cubic Y2O3 [Ia-3], Ge on Y's site next to interstitial O, charge 0, spin 1/2, on the Y site with 6 O at a mean 2.28 Å, about C1 symmetry, nucleus: Y with 7 O at 2.17 to 3.03 Å, 2.17 Å from the atom with the most spin / HSE06 (remark: this charge is never the stable one; the isotropic part lacks core polarization) / isotropic ⁸⁹Y hyperfine coupling a 4.39 MHz / axial ⁸⁹Y hyperfine coupling b (A∥ = a + 2b) -0.33 MHz